Calculated properties

Compound & Symmetry & System & Theory & Remark & Result \\
\hline
tetragonal (P42/nmc) HfO2 with Ca on 6.25% of the cation sites and Mo on 6.25% of the cation sites & - & stress-free, one quasi-random Hf28Ca2Mo2O64 cell & r²SCAN+rVV10 & the tetragonal cell is distorted, and is tetragonal only on average & volume per cation site 33.41 Å³ \\
Ba-Pd compound BaPd$_{5}$ & P6/mmm & r2SCAN-relaxed structure & r²SCAN + Boltzmann transport with a constant mean free path & not checked against measurements & transverse orbital magnetoresistance Δρ/ρ (averaged over three axes, with field times mean free path at 100 T nm) 2.1 %; transverse orbital magnetoresistance Δρ/ρ (averaged over three axes, with field times mean free path at 1000 T nm) 43 %; longitudinal orbital magnetoresistance Δρ/ρ (averaged over three axes, with field times mean free path at 100 T nm) 1.1 %; longitudinal orbital magnetoresistance Δρ/ρ (averaged over three axes, with field times mean free path at 1000 T nm) 16 % \\
reaction Ru(Me-amd)(CO)* → Ru(Me-amd)* + CO* on Ru(10-11) & - & Me-amd: N,N'-dimethylacetamidinate & optB88-vdW//rev-vdW-DF2 & this method puts whole depositions too far uphill; close to its periodic image, so may depend on the cell's size & reaction energy (each species adsorbed separately) 0.02 eV \\
the reaction BHF2* → BHF* + F* on Mo(111) & - & - & optB88-vdW//rev-vdW-DF2 & the same calculation in rev-vdW-DF2 missed its lab check & activation barrier from the adsorbed reactant 0.36 eV; energy of the transition state relative to the gas-phase reactant -0.83 eV \\